Simulation summary

When the aqueous cleavage of the Zn-O bond of Zn(OH)(H2O)2-OGa(OH)2(H2O) (a cluster model of an oxide of In, Ga, Zn or Sn, such as IGZO or ITO) by H2O2 (keeping its O-O bond) (1 M etchant, 3 more waters treated explicitly, bond from the metal to the incoming group forms first) is calculated with PBE0-D3(BJ)/SMD//B3LYP-D4 (remark: this method missed its lab check; includes the metal's uptake of water; the metal may hold too few waters; forms with a further bridge, which can be much lower, were left out), the Gibbs energy change ΔG for forming the prereaction complex from the separated reactants at 25 °C is -2.6 kJ mol⁻¹.

When the aqueous-phase reaction of OH⁻ with GeH2(GeH3)-GeH3 (Ge cluster model) that breaks the Ge-Ge bond (no additional explicit waters, 1 M etchant, associative pathway) is calculated with PBE0-D3(BJ)/SMD//B3LYP-D4 (remark: this method missed its lab check; with so few waters the separated reactants lie too high, so the etchant seems too reactive), the Gibbs energy change ΔG for forming the prereaction complex from the separated reactants at 25 °C is 18.9 kJ mol⁻¹, the G(TS1) − G(separated reactants) for Ge–O formation at 25 °C is 41.5 kJ mol⁻¹, the G(first intermediate, adduct) − G(separated reactants) at 25 °C is 33.6 kJ mol⁻¹, the G(TS2) − G(separated reactants) for the Ge–Ge bond-breaking step at 25 °C is 64.7 kJ mol⁻¹, the free energy of intermediate 2, with the bond cleaved and a new group on the centre, relative to the isolated reactants at 25 °C is 27.8 kJ mol⁻¹ and the free energy of the third activated complex (H transfer) relative to the sum of the individual reactant free energies at 25 °C is 66.1 kJ mol⁻¹.

We ran PBE0-D3(BJ)/SMD//B3LYP-D4 on the aqueous-phase hydrolysis of the Zr-O linkage by water in the Zr(OH)3-OZr(OH)3 cluster representing ZrO2 (+3 explicit H2O, pure H2O, hydrolysis) (remark: this method missed its lab check; includes the metal's uptake of water; the metal may hold too few waters; forms with a further bridge, which can be much lower, were left out) and found that its Gibbs energy change ΔG for forming the prereaction complex from the separated reactants at 25 °C is -58.5 kJ mol⁻¹, its Gibbs energy of activation Δ‡G from separated reactants (zirconium–oxygen bond cleavage, T = 25 °C) is -12.7 kJ mol⁻¹ and its Gibbs free energy change from the separated reactants to the product complex at 25 °C is -25.6 kJ mol⁻¹.

We ran LC-ωPBE-D3(BJ)/SMD//B3LYP-D4 on the aqueous cleavage of the Ga-O bond of Ga(OH)2(H2O)-OSn(OH)3 (a cluster model of an oxide of In, Ga, Zn or Sn, such as IGZO or ITO) by H2O2 (keeping its O-O bond) (3 further explicit waters, etchant at 1 mol/L, a path on which the metal first binds the new group) (remark: this method missed its lab check; includes the metal's uptake of water; the metal may hold too few waters; forms with a further bridge, which can be much lower, were left out) and found that its Gibbs energy change ΔG for forming the prereaction complex from the separated reactants at 25 °C is -58.7 kJ mol⁻¹, its ΔG‡(TS1) vs. separated reactants (Ga–O formation + H transfer, 25 °C) is -36.8 kJ mol⁻¹, its ΔG_TS2 relative to the free reactants (Ga-O breaking, T = 25 °C) is -13.6 kJ mol⁻¹ and its Gibbs free energy change from the separated reactants to the product complex at 25 °C is -38.8 kJ mol⁻¹.

When the aqueous oxidation of the Si-Si bond of SiH3-SiH3 (a cluster model of silicon) by H2O2 (2 further explicit waters, etchant at 1 mol/L, multistep oxidation) is calculated with PBE0-D3(BJ)/SMD//B3LYP-D4 (remark: this method missed its lab check), the Gibbs energy change ΔG for forming the prereaction complex from the separated reactants at 25 °C is 28.2 kJ mol⁻¹, the G(TS1) − G(separated reactants) for Si–O formation at 25 °C is 120.4 kJ mol⁻¹, the relative Gibbs energy of the intermediate (bond unbroken, 25 °C, separated reactants = 0) is 111.4 kJ mol⁻¹, the ΔG(TS2) vs. separated reactants (Si–O forming, Si–Si and O–O breaking, 25 °C) is 111.8 kJ mol⁻¹ and the Gibbs free energy change from the separated reactants to the product complex at 25 °C is -453.0 kJ mol⁻¹.

When Si–Si oxidation by HO2⁻(aq) in silicon modeled as the Si(SiH3)(OH)2-SiH3 cluster (2 extra explicit H2O, [etchant] = 1 M, multistep oxidation pathway) is calculated with ωB97M-V/C-PCM//B3LYP-D4 (remark: this method missed its lab check), the Gibbs energy change ΔG for forming the prereaction complex from the separated reactants at 25 °C is -14.2 kJ mol⁻¹, the G(TS1) − G(separated reactants) for Si–O formation at 25 °C is 8.7 kJ mol⁻¹, the relative Gibbs energy of the intermediate adduct (25 °C, separated reactants taken as zero) is -11.1 kJ mol⁻¹, the ΔG‡ of TS2 for Si–O formation with Si–Si cleavage, O–O cleavage and H transfer at 25 °C, measured from the separated reactants is -1.1 kJ mol⁻¹ and the Gibbs free energy change from the separated reactants to the product complex at 25 °C is -564.0 kJ mol⁻¹.

We ran r2SCAN-D4/SMD//B3LYP-D4 on the reaction in water in which HO2⁻ oxidizes the Ge-H bond of Ge(GeH3)(SiH3)2-H (a molecular model of SiGe) (microsolvated by 3 additional waters, 1 mol/L etchant, concerted oxidation) (remark: this method missed its lab check) and found that its Gibbs energy change ΔG for forming the prereaction complex from the separated reactants at 25 °C is 17.7 kJ mol⁻¹, its G(TS) − G(separated reactants) at 25 °C for forming Ge-O and H-O while breaking Ge-H and O-O is 74.3 kJ mol⁻¹ and its Gibbs free energy change from the separated reactants to the product complex at 25 °C is -331.7 kJ mol⁻¹.

When aqueous HF plus H3PO4 cleavage of the Si-O bond at Si(OH)2-O in the strained SiO2 ring model Si(OH)2O(SiH2O)2 (extra explicit H2O: 3, etchant: 1 mol/L, preassociated, mechanism: associative) is calculated with r2SCAN-D4/SMD//B3LYP-D4 (remark: this method missed its lab check), the Gibbs energy change ΔG for forming the prereaction complex from the separated reactants at 25 °C is 19.8 kJ mol⁻¹, the G(TS1) − G(separated reactants) for Si–F formation at 25 °C is 45.9 kJ mol⁻¹, the relative Gibbs energy of the intermediate adduct (25 °C, separated reactants taken as zero) is 24.3 kJ mol⁻¹, the ΔG(TS2, Si–O cleavage + H transfer) vs. separated reactants at 25 °C is 30.1 kJ mol⁻¹ and the Gibbs free energy change from the separated reactants to the product complex at 25 °C is -16.3 kJ mol⁻¹.

We ran ωB97M-V/SMD//B3LYP-D4 on the aqueous cleavage of the Si-N bond of Si(OSi(OH)3)(OH)2-NHSiH3 (a cluster model of nitride with silica on it) by HF (3 further explicit waters, etchant at 1 mol/L, associative path) (remark: this method missed its lab check) and found that its Gibbs energy change ΔG for forming the prereaction complex from the separated reactants at 25 °C is 17.0 kJ mol⁻¹.

We ran PBE0-D3(BJ)/SMD//B3LYP-D4 on H3O⁺-assisted cleavage of the Ta–O bond by HF in water for the TaO(OH)2-OTaO(OH)2 cluster model of Ta2O5 (3 additional explicit water molecules, 1 M preassociated etchant, incoming ligand binds to the metal first) (remark: this method missed its lab check; includes the metal's uptake of water; the metal may hold too few waters; forms with a further bridge, which can be much lower, were left out) and found that its Gibbs energy change ΔG for forming the prereaction complex from the separated reactants at 25 °C is -85.5 kJ mol⁻¹.

We ran r2SCAN-D4/SMD//B3LYP-D4 on the rupture of the Si–N linkage of Si(OH)3-NHSi(OH)3, a molecular model of silicon nitride, by HF together with H3PO4 in aqueous medium (extra explicit H2O: 3, etchant: 1 mol/L, preassociated, mechanism: associative) (remark: this method missed its lab check) and found that its Gibbs energy change ΔG for forming the prereaction complex from the separated reactants at 25 °C is 10.3 kJ mol⁻¹, its relative Gibbs energy of the intermediate adduct (25 °C, separated reactants taken as zero) is -14.5 kJ mol⁻¹, its ΔG_TS2 relative to the free reactants (Si-N breaking, T = 25 °C) is -13.2 kJ mol⁻¹ and its Gibbs free energy change from the separated reactants to the product complex at 25 °C is -77.4 kJ mol⁻¹.

When the NH3-assisted hydrolysis of the Si–Si bond in the silicon cluster model Si(SiH3)3-SiH3 in aqueous solution (extra explicit waters: 3, etchant: 1 M, mechanism: associative) is calculated with ωB97M-V/C-PCM//B3LYP-D4 (remark: this method missed its lab check), the Gibbs energy change ΔG for forming the prereaction complex from the separated reactants at 25 °C is 41.5 kJ mol⁻¹, the ΔG‡(TS1) vs. separated reactants (Si–O formation + H transfer, 25 °C) is 88.0 kJ mol⁻¹, the G(first intermediate, adduct) − G(separated reactants) at 25 °C is 78.4 kJ mol⁻¹, the G(TS2) − G(separated reactants) for the Si–Si bond-breaking step at 25 °C is 112.8 kJ mol⁻¹, the free energy of intermediate 2, with the bond cleaved and a new group on the centre, relative to the isolated reactants at 25 °C is 101.7 kJ mol⁻¹ and the Gibbs free energy change from the separated reactants to the product complex at 25 °C is -7.6 kJ mol⁻¹.

When neutral hydrolysis in water of the Si–C linkage in SiF3–C2H5 (cluster model of a low-k film as made or after plasma exposure) (associative reaction in pure water with 3 more waters included explicitly) is calculated with LC-ωPBE-D3(BJ)/SMD//B3LYP-D4 (remark: this method missed its lab check), the Gibbs energy change ΔG for forming the prereaction complex from the separated reactants at 25 °C is 24.3 kJ mol⁻¹, the relative Gibbs energy of the intermediate adduct (25 °C, separated reactants taken as zero) is 33.4 kJ mol⁻¹, the Gibbs free energy of TS2 (Si–C bond cleavage with 2 H transfers) relative to the separated reactants at 25 °C is 145.1 kJ mol⁻¹ and the Gibbs free energy change from the separated reactants to the product complex at 25 °C is -63.4 kJ mol⁻¹.

When the aqueous cleavage of the B-N bond of B(NH2)2-NHB(NH2)2 (a cluster model of boron nitride) by HF with H3O⁺ (3 further explicit waters, etchant at 1 mol/L, its parts already together, associative path) is calculated with ωB97M-V/SMD//B3LYP-D4 (remark: this method missed its lab check), the Gibbs energy change ΔG for forming the prereaction complex from the separated reactants at 25 °C is -43.8 kJ mol⁻¹, the G(TS1) − G(separated reactants) for B–F formation at 25 °C is -21.8 kJ mol⁻¹, the G(first intermediate, adduct) − G(separated reactants) at 25 °C is -72.2 kJ mol⁻¹, the relative Gibbs energy of TS2 (hydrogen transfer, 25 °C, separated reactants as zero) is -63.3 kJ mol⁻¹, the ΔG(IM2) relative to isolated reactants (adduct, T = 25 °C) is -106.0 kJ mol⁻¹ and the ΔG(separated reactants → adduct IM3) at 25 °C is -54.3 kJ mol⁻¹.

We ran ωB97M-V/SMD//B3LYP-D4 on Si–N bond cleavage by HF together with H3O⁺ in the silicon nitride cluster model Si(OH)3-N(SiH3)2 in aqueous solution (extra explicit H2O: 3, etchant: 1 mol/L, preassociated, mechanism: associative) (remark: this method missed its lab check) and found that its Gibbs energy change ΔG for forming the prereaction complex from the separated reactants at 25 °C is 18.4 kJ mol⁻¹.

We ran ωB97M-V/C-PCM//B3LYP-D4 on the aqueous cleavage of the Si-N bond of Si(OSi(OH)3)(OH)2-NHSiH3 (a cluster model of nitride with silica on it) by H2F3⁻ (extra explicit waters: 3, etchant: 1 M, mechanism: associative) (remark: this method missed its lab check) and found that its Gibbs energy change ΔG for forming the prereaction complex from the separated reactants at 25 °C is 17.9 kJ mol⁻¹, its G(TS1) − G(separated reactants) for Si–F formation at 25 °C is 40.6 kJ mol⁻¹, its relative Gibbs energy of the intermediate adduct (25 °C, separated reactants taken as zero) is -23.3 kJ mol⁻¹, its ΔG_TS2 relative to the free reactants (Si-N breaking, T = 25 °C) is -13.7 kJ mol⁻¹ and its Gibbs free energy change from the separated reactants to the product complex at 25 °C is -51.4 kJ mol⁻¹.

We ran r2SCAN-D4/SMD//B3LYP-D4 on HF-induced splitting of Ge(SiH3)(OH)F-SiH3 (SiGe model cluster) at its Ge–Si bond under aqueous conditions (extra explicit waters: 3, etchant: 1 M, mechanism: associative) (remark: this method missed its lab check) and found that its Gibbs energy change ΔG for forming the prereaction complex from the separated reactants at 25 °C is 15.1 kJ mol⁻¹, its G(first intermediate, adduct) − G(separated reactants) at 25 °C is 20.7 kJ mol⁻¹, its ΔG_TS2 relative to the free reactants (Ge-Si breaking, T = 25 °C) is 151.7 kJ mol⁻¹, its free energy of intermediate 2, with the bond cleaved and a new group on the centre, relative to the isolated reactants at 25 °C is 138.8 kJ mol⁻¹, its TS3 Gibbs energy vs. free reactants (2 H transfers, 25 °C) is 140.9 kJ mol⁻¹ and its Gibbs free energy change from the separated reactants to the product complex at 25 °C is -12.1 kJ mol⁻¹.

We ran r2SCAN-D4/SMD//B3LYP-D4 on the aqueous cleavage of the Si-O bond of Si(NH2)2(OH)-OSiH3 (a cluster model of silicon oxynitride) by H2PO4⁻ (3 further explicit waters, etchant at 1 mol/L, associative path) (remark: this method missed its lab check) and found that its Gibbs energy change ΔG for forming the prereaction complex from the separated reactants at 25 °C is -0.4 kJ mol⁻¹, its ΔG‡(TS1) vs. separated reactants (Si–O formation + H transfer, 25 °C) is 24.1 kJ mol⁻¹, its relative Gibbs energy of the intermediate adduct (25 °C, separated reactants taken as zero) is -33.6 kJ mol⁻¹, its ΔG(TS2, Si–O cleavage + H transfer) vs. separated reactants at 25 °C is 25.0 kJ mol⁻¹ and its Gibbs free energy change from the separated reactants to the product complex at 25 °C is 3.2 kJ mol⁻¹.

We ran LC-ωPBE-D3(BJ)/SMD//B3LYP-D4 on cleavage of the Si–O bond in Si(OH)F2-OH by HF in combination with HCl, in aqueous solution (extra explicit H2O: 3, etchant: 1 mol/L, preassociated, mechanism: associative) (remark: this method missed its lab check) and found that its Gibbs energy change ΔG for forming the prereaction complex from the separated reactants at 25 °C is 17.0 kJ mol⁻¹, its ΔG‡(TS1) vs. separated reactants (Si–F formation + H transfer, 25 °C) is 45.1 kJ mol⁻¹, its G(first intermediate, adduct) − G(separated reactants) at 25 °C is 20.1 kJ mol⁻¹, its relative Gibbs energy of TS2 (hydrogen transfer, 25 °C, separated reactants as zero) is 30.6 kJ mol⁻¹, its ΔG(IM2) relative to isolated reactants (adduct, T = 25 °C) is 10.5 kJ mol⁻¹ and its free energy of the third transition state (Si-O bond breaking) with respect to the isolated reactants at 25 °C is 26.7 kJ mol⁻¹.

We ran PBE0-D3(BJ)/SMD//B3LYP-D4 on HF-induced Si–Si bond scission in the silicon model cluster Si(SiH3)(OH)2–SiH3 in the aqueous phase (extra explicit waters: 6, etchant: 1 M, mechanism: associative) (remark: this method missed its lab check) and found that its Gibbs energy change ΔG for forming the prereaction complex from the separated reactants at 25 °C is 11.2 kJ mol⁻¹, its G(TS1) − G(separated reactants) for Si–F formation at 25 °C is 58.0 kJ mol⁻¹, its G(first intermediate, adduct) − G(separated reactants) at 25 °C is 45.5 kJ mol⁻¹, its free energy of intermediate 2, with the bond cleaved and a new group on the centre, relative to the isolated reactants at 25 °C is 47.6 kJ mol⁻¹ and its Gibbs free energy change from the separated reactants to the product complex at 25 °C is -91.0 kJ mol⁻¹.

When the aqueous cleavage of the Si-Si bond of SiH2-SiH2 in the ring SiH2(SiH2)4 (a cluster model of amorphous silicon) by water (3 further explicit waters, in pure water, direct path with no adduct) is calculated with DLPNO-CCSD(T)/CBS//B3LYP-D4 plus ωB97M-V/SMD solvation (remark: this method missed its lab check), the Gibbs energy change ΔG for forming the prereaction complex from the separated reactants at 25 °C is 25.6 kJ mol⁻¹, the Gibbs energy of TS1 with respect to the separated reactants at 25 °C, step with Si-O bond formation, Si-Si bond scission and 2 H transfers is 136.1 kJ mol⁻¹, the relative Gibbs energy ΔG of the intermediate (bond cleaved, incoming group bound to the central atom, 25 °C, separated reactants as zero) is 114.7 kJ mol⁻¹, the G(TS2, 2 H transfers) − G(separated reactants) at 25 °C is 116.7 kJ mol⁻¹ and the Gibbs free energy change from the separated reactants to the product complex at 25 °C is -44.3 kJ mol⁻¹.

When the aqueous cleavage of the Si-N bond of Si(NH2)2-NH in the ring Si(NH2)2NH(SiH2NH)3 (a cluster model of silicon nitride) by water (3 further explicit waters, in pure water, associative path) is calculated with LC-ωPBE-D3(BJ)/SMD//B3LYP-D4 (remark: this method missed its lab check), the Gibbs energy change ΔG for forming the prereaction complex from the separated reactants at 25 °C is 11.3 kJ mol⁻¹, the G(TS1) − G(separated reactants) for Si–O formation at 25 °C is 79.2 kJ mol⁻¹, the G(first intermediate, adduct) − G(separated reactants) at 25 °C is -14.6 kJ mol⁻¹, the relative Gibbs energy of TS2 (hydrogen transfer, 25 °C, separated reactants as zero) is 43.4 kJ mol⁻¹, the ΔG(IM2) relative to isolated reactants (adduct, T = 25 °C) is 36.0 kJ mol⁻¹ and the ΔG(separated reactants → adduct IM3) at 25 °C is 15.8 kJ mol⁻¹.

We ran PBE0-D3(BJ)/SMD//B3LYP-D4 on germanium-silicon bond oxidation by an aqueous etchant of H2O2 plus HCl in the Ge(SiH3)2(OH)-SiH3 cluster used to model SiGe (+3 explicit H2O, [preassociated etchant] = 1 M, stepwise oxidation) (remark: this method missed its lab check) and found that its Gibbs energy change ΔG for forming the prereaction complex from the separated reactants at 25 °C is 4.9 kJ mol⁻¹, its ΔG‡(TS1) vs. separated reactants (Si–O formation + H transfer, 25 °C) is 71.0 kJ mol⁻¹, its free energy at 25 °C of the 1st intermediate, before bond scission, taking the separated reactants as zero is 59.0 kJ mol⁻¹, its ΔG_TS2 relative to the free reactants (Ge-Si breaking, T = 25 °C) is 80.4 kJ mol⁻¹, its Gibbs free energy of the second intermediate (bond cleaved, nothing in its place) relative to the separated reactants at 25 °C is 51.8 kJ mol⁻¹ and its Gibbs energy of the third transition state relative to the separated reactants (Ge-O forms, O-O breaks and 2 H transfers, 25 °C) is 81.2 kJ/mol.

When the aqueous-phase hydrolysis of the Sn-O linkage by water in the Sn(OH)3-OSn(OH)3 cluster representing SnO2 (+6 explicit H2O, pure H2O, hydrolysis) is calculated with r2SCAN-D4/SMD//B3LYP-D4 (remark: this method missed its lab check; a structure keeps a stray imaginary mode; includes the metal's uptake of water; the metal may hold too few waters; forms with a further bridge, which can be much lower, were left out), the Gibbs energy change ΔG for forming the prereaction complex from the separated reactants at 25 °C is -136.8 kJ mol⁻¹.

We ran ωB97M-V/SMD//B3LYP-D4 on Ge(GeH3)(SiH3)2-H + OH⁻ (aqueous Ge-H cleavage, SiGe cluster model) (explicit solvation by 3 extra waters, 1 molar etchant, direct channel, not via an adduct) (remark: this method missed its lab check) and found that its Gibbs energy change ΔG for forming the prereaction complex from the separated reactants at 25 °C is 32.3 kJ mol⁻¹, its relative Gibbs free energy of the TS for Ge–O formation, Ge–H cleavage and H transfer at 25 °C (separated reactants = 0) is 133.9 kJ mol⁻¹ and its Gibbs free energy change from the separated reactants to the product complex at 25 °C is 28.1 kJ mol⁻¹.

We ran ωB97M-V/C-PCM//B3LYP-D4 on aqueous-phase scission of the Si-N linkage of the cluster Si(NHSiH3)3-NH2 (model for Si3N4) by HO2⁻, keeping the anion's O-O bond unbroken (extra explicit waters: 3, etchant: 1 M, mechanism: associative) (remark: this method missed its lab check) and found that its Gibbs energy change ΔG for forming the prereaction complex from the separated reactants at 25 °C is 22.4 kJ mol⁻¹, its G(TS1) − G(separated reactants) for Si–O formation at 25 °C is 41.6 kJ mol⁻¹, its G(first intermediate, adduct) − G(separated reactants) at 25 °C is 22.2 kJ mol⁻¹, its relative Gibbs energy of TS2 (hydrogen transfer, 25 °C, separated reactants as zero) is 45.6 kJ mol⁻¹ and its Gibbs free energy change from the separated reactants to the product complex at 25 °C is -26.2 kJ mol⁻¹.

We ran PBE0-D3(BJ)/SMD//B3LYP-D4 on Si(OH)2F-CH2SiH3 Si-C bond oxidation by the anion HO2⁻ in aqueous solution, cluster model of SiC or SiCO (3 extra explicit H2O, [etchant] = 1 M, multistep oxidation pathway) (remark: this method missed its lab check) and found that its Gibbs energy change ΔG for forming the prereaction complex from the separated reactants at 25 °C is -21.2 kJ mol⁻¹, its G(TS1) − G(separated reactants) for Si–O formation at 25 °C is 17.5 kJ mol⁻¹, its relative Gibbs energy of the intermediate adduct (25 °C, separated reactants taken as zero) is -2.9 kJ mol⁻¹, its relative free energy of the second TS (reference: separated reactants), C–O bond forming as the Si–C and O–O bonds break, with transfer of H, 25 °C is 92.6 kJ mol⁻¹ and its Gibbs free energy change from the separated reactants to the product complex at 25 °C is -319.7 kJ mol⁻¹.

When Ge–Si bond cleavage in GeH2(SiH3)-SiH3 (a cluster model of SiGe) by HF2⁻ in aqueous solution (explicit solvation by 4 extra waters, 1 molar etchant, direct channel, not via an adduct) is calculated with LC-ωPBE-D3(BJ)/SMD//B3LYP-D4 (remark: this method missed its lab check), the Gibbs energy change ΔG for forming the prereaction complex from the separated reactants at 25 °C is 26.3 kJ mol⁻¹, the Gibbs energy of activation Δ‡G at 25 °C referenced to the separated reactants (Ge–F bond making, Ge–Si bond breaking, hydrogen transfer) is 166.6 kJ mol⁻¹ and the Gibbs free energy change from the separated reactants to the product complex at 25 °C is 22.2 kJ mol⁻¹.

We ran ωB97M-V/SMD//B3LYP-D4 on the aqueous cleavage of the Si-O bond of SiF-O at a corner of the prism Si6O9, on the edge between its two triangles, whose other corners bear H (a cluster model of SiO2) by water (helped by H3PO4) (extra explicit waters: 3, etchant: 1 M, mechanism: associative) (remark: this method missed its lab check) and found that its Gibbs energy change ΔG for forming the prereaction complex from the separated reactants at 25 °C is 31.0 kJ mol⁻¹, its G(TS1) − G(separated reactants) for Si–O formation at 25 °C is 54.2 kJ mol⁻¹, its G(first intermediate, adduct) − G(separated reactants) at 25 °C is 48.9 kJ mol⁻¹, its relative Gibbs energy of TS2 (hydrogen transfer, 25 °C, separated reactants as zero) is 56.4 kJ mol⁻¹, its ΔG(IM2) relative to isolated reactants (adduct, T = 25 °C) is 49.3 kJ mol⁻¹ and its Gibbs free energy at 25 °C of the 3rd activated complex (Si-O bond scission plus 2 hydrogen transfers) minus that of the isolated reactants is 71.6 kJ mol⁻¹.

When the aqueous cleavage of the Si-N bond of Si(OH)3-NHSi(OH)3 (a cluster model of silicon nitride) by HF with HCl (3 further explicit waters, etchant at 1 mol/L, its parts already together, associative path) is calculated with LC-ωPBE-D3(BJ)/SMD//B3LYP-D4 (remark: this method missed its lab check), the Gibbs energy change ΔG for forming the prereaction complex from the separated reactants at 25 °C is 10.3 kJ mol⁻¹, the ΔG‡(TS1) vs. separated reactants (Si–F formation + H transfer, 25 °C) is 17.8 kJ mol⁻¹, the relative Gibbs energy of the intermediate adduct (25 °C, separated reactants taken as zero) is -27.1 kJ mol⁻¹, the ΔG_TS2 relative to the free reactants (Si-N breaking, T = 25 °C) is -8.4 kJ mol⁻¹ and the Gibbs free energy change from the separated reactants to the product complex at 25 °C is -72.9 kJ mol⁻¹.

We ran DLPNO-CCSD(T)/CBS//B3LYP-D4 plus ωB97M-V/SMD solvation on the aqueous cleavage of the Si-H bond of Si(CH3)3-H (a cluster model of hydrogen-rich SiC or SiCO) by F⁻ (3 further explicit waters, etchant at 1 mol/L, associative path) (remark: this method missed its lab check) and found that its Gibbs energy change ΔG for forming the prereaction complex from the separated reactants at 25 °C is 28.6 kJ mol⁻¹, its G(TS1) − G(separated reactants) for Si–F formation at 25 °C is 107.1 kJ mol⁻¹, its G(first intermediate, adduct) − G(separated reactants) at 25 °C is 101.5 kJ mol⁻¹, its ΔG_TS2 relative to the free reactants (Si-H breaking, T = 25 °C) is 114.7 kJ mol⁻¹, its free energy of intermediate 2, with the bond cleaved and a new group on the centre, relative to the isolated reactants at 25 °C is 86.9 kJ mol⁻¹ and its free energy of the third activated complex (H transfer) relative to the sum of the individual reactant free energies at 25 °C is 103.5 kJ mol⁻¹.

When the Ti-O bond-breaking step in the wet etch of TiF3-OSi(OH)3 (cluster model of Ti silicate) by aqueous H2O2 (O-O bond retained) (1 M etchant, 3 more waters treated explicitly, bond from the metal to the incoming group forms first) is calculated with r2SCAN-D4/SMD//B3LYP-D4 (remark: this method missed its lab check; includes the metal's uptake of water; the metal may hold too few waters; forms with a further bridge, which can be much lower, were left out), the Gibbs energy change ΔG for forming the prereaction complex from the separated reactants at 25 °C is -40.3 kJ mol⁻¹, the G(TS1) − G(separated reactants) for Ti–O formation at 25 °C is -12.2 kJ mol⁻¹, the ΔG for forming the first intermediate, with the bond unbroken and a new non-water ligand on the metal, from the separate reactants at 25 °C is -40.3 kJ mol⁻¹, the relative free energy of the bond-intact second intermediate bearing a new non-aqua ligand on the metal (25 °C, sum of isolated reactants set to zero) is -22.4 kJ mol⁻¹, the G_rel of intermediate 3 (bond intact, new non-H2O ligand on metal, zero at separated reactants, 25 °C) is -47.0 kJ mol⁻¹ and the ΔG(INT4) vs. separated reactants, bond intact and a new non-water ligand on the metal, 25 °C is -36.7 kJ mol⁻¹.